Computed values

A15 V$_{3}$Co(211), without spin polarization / r2SCAN / γ$_{surf}$: 3.26 J/m2
Cu$_{2}$GaAlTe$_{4}$(101) (#82) / r2SCAN+rVV10 / γ$_{surf}$: 0.55 J/m2
BiCu$_{3}$S$_{4}$ (#31) / r2SCAN / formation energy from the elements: -0.29 eV/atom
ScZr$_{5}$N$_{6}$ (#12) / r2SCAN / Drude plasma frequency calculated with r2SCAN: 6.59 eV / 300 K resistivity of 8-nm-wide square nanowires calculated with the r²SCAN functional: 31.0 micro-ohm cm / ρ$_{ph}$(77 K) from Ziman's formula with r2SCAN: 1.48 micro-ohm cm / electron transport lifetime τ$_{tr}$ at 300 K (Drude model, r2SCAN): 6.2 fs / temperature coefficient of the phonon-limited resistivity at 300 K in r2SCAN: 0.439 % per K / r2SCAN electrical resistivity anisotropy ratio (max/min): 1.31